Simulation summary

With r²SCAN, we obtain for Gd3TaO7 in P-1 a magnetization M of 0.00 Bohr magnetons per atom.